With r2SCAN+rVV10, we obtain for Fr4Sb2S5 [Cm] a formation energy of -1.01 eV atom⁻¹.

Calculations on Mg₂Ir₂B [Immm, orthorhombic] with r2SCAN yield a CIE 1976 lightness of 66, a redness (a*) of 2, a CIELAB b* of 5 and a colour coordinate C* (CIELAB) of 6.